Computed values

Task: estimate the HSE06 result for the magnesium gallium boride MgGaB4 in #191.
Answer: density of electronic states g(E) within roughly 0.2 eV on either side of the Fermi level 0.099 states/eV per atom

Task: estimate the LDA (VWN) result for the gallium antimonide GaSb in #10 (using the GaBi cell parameters).
Answer: density of electronic states g(E) within roughly 0.2 eV on either side of the Fermi level 0.494 states/eV per atom and Fermi-surface average of vF 9.434 10⁵ m/s

Task: estimate the HSE06 result for the Ni-Al compound NiAl3 in #47 ((010) biaxial strain, ε∥ = -2.4%, ε⊥ = 0).
Answer: density of electronic states g(E) within roughly 0.2 eV on either side of the Fermi level 0.291 states/eV per atom and Fermi-surface average of vF 9.844 10⁵ m/s

Q: What does rev-vdW-DF2 give for the gold sulfide AuS in #194?
A: The density of electronic states g(E) within roughly 0.2 eV on either side of the Fermi level is 0.688 states/eV per atom, the Fermi-surface average of vF is 4.791 10⁵ m/s and the total energy with respect to the P21/c structure is 307.9 meV per atom.

Q: What does LDA give for the scandium cobalt gallium germanide Sc3CoGa3Ge2 in #189?
A: The density of electronic states g(E) within roughly 0.2 eV on either side of the Fermi level is 0.291 states/eV per atom.

Q: What does r2SCAN+rVV10 give for the Al-Ag compound AlAg3 in #221?
A: The density of electronic states g(E) within roughly 0.2 eV on either side of the Fermi level is 0.278 states/eV per atom and the Fermi-surface average of vF is 12.67 10⁵ m/s.

Q: What does MS-B86bl give for the Ti-Ru-Rh compound Ti3RuRh2 in #123?
A: The density of electronic states g(E) within roughly 0.2 eV on either side of the Fermi level is 0.972 states/eV per atom.

Q: What does HSE06 give for the Co-W-Al compound Co2WAl2 in #139?
A: The density of electronic states g(E) within roughly 0.2 eV on either side of the Fermi level is 0.232 states/eV per atom, the spin polarization ratio near the Fermi energy is -85.13 % and the largest single-site spin moment (m_max) is 1.718 μ_B.

Task: estimate the r2SCAN+rVV10 result for a 2D sheet of indium carbide InC12.
Answer: density of electronic states g(E) within roughly 0.2 eV on either side of the Fermi level 0.132 states/eV per atom

Task: estimate the BLYP result for Nb3Ta5 in P4/mmm.
Answer: density of electronic states g(E) within roughly 0.2 eV on either side of the Fermi level 1.428 states/eV per atom

Q: What does HSE06 give for rutile TaO2 in #136?
A: The density of electronic states g(E) within roughly 0.2 eV on either side of the Fermi level is 0.286 states/eV per atom.

Q: What does LDA give for the potassium rhenium fluoride KReF6 in #225 (remark: doubtful: the average over energy may be far from the value at the Fermi level itself, and can even change the other way)?
A: The density of electronic states g(E) within roughly 0.2 eV on either side of the Fermi level is 1.017 states/eV per atom.